compound	space group	system	functional	remark	result
AgMn2SbTe4	I-42m	-	r²SCAN	not the ground state	E_form -0.3 eV atom⁻¹
HfNbO6Pb2	Fm-3m	-	r²SCAN	-	V/N 14 Å³ per atom
Au3AgBi2In2	Pmmm	-	PBEsol	-	average DOS within approximately ±0.4 eV of the Fermi level 0.404 states/eV per atom
PtSe3TaTe	Cm	-	r²SCAN+D3(BJ)	-	distance from tantalum to the closest atom in its first coordination shell 2.448 Å; distance from Ta to its farthest first-shell neighbor 3.086 Å
U2Ni3Al	P63/mmc	+1.6% uniaxial strain along [11-20]	r²SCAN	doubtful	E_strain 1.747 meV atom⁻¹; uniaxial tensile stress (negative in compression) 2.237 GPa
GeO8Zr3	I-42m	uniaxial ε_[001] = +1.6%, ε_⊥ = 0	PBEsol	-	E_strain 2.612 meV atom⁻¹; uniaxial tensile stress (negative in compression) 5.077 GPa
CuNbPd6	Amm2	+3% (010) biaxial strain	MS-B86bl	-	average DOS within approximately ±0.4 eV of the Fermi level 0.764 states/eV per atom
Ir9TaV2	P4/mmm	-	r²SCAN	-	bulk modulus B 348 GPa
ordered HfTe0.25Se0.75	C2	+0.8% (010) biaxial strain	PBEsol	-	computed electronic band gap 0.0 eV
CaMg5Se6	C2/m	+1.6% (100) biaxial strain	r²SCAN-L	-	computed minimum direct band gap 2.825 eV
Al4CeGa2Ir	P4/mmm	-	PET-OMat-S (machine-learned potential)	-	frequency of the lowest Γ-point optical mode (negative values denote imaginary frequencies) 62.68 cm⁻¹
Cl6CsIrNi	P312	-	PBEsol	-	net magnetization 0.2 μB per atom